DFT results

- half-monolayer (2×1) phase of O in triply coordinated sites on Mo(110), surface Mo atom (bonded to 2 O and 10 Mo, and to O of the adsorbate; 1.1 Å below the adsorbate-free surface's top heavy atom) beside reacted N2O (split into N2 (on Mo) and O (on Mo)), coverage = 0.89/nm2: RPBE ΔSCF on r2SCAN+rVV10 geometries (remark: other products may be lower) molybdenum 3d5/2 electron binding energy below the Fermi level after calibration against a single experimental peak 228.56 eV, Mo 3d5/2 binding energy shift relative to the substrate peak 0.66 eV